DFT results

When Mg3Hf2TiIr3Al3 (Imm2) is calculated with HSE (remark: doubtful: it includes the strain energy of another functional's geometry), the ΔH_mix relative to MgTiIrAl (F-43m) and MgHfIrAl (F-43m) is 1.186 meV atom⁻¹.
When Mg3HfTi2Ir3Al3 (Imm2) is calculated with WC (remark: doubtful: it includes the strain energy of another functional's geometry), the ΔH_mix relative to MgTiIrAl (F-43m) and MgHfIrAl (F-43m) is 2.433 meV atom⁻¹.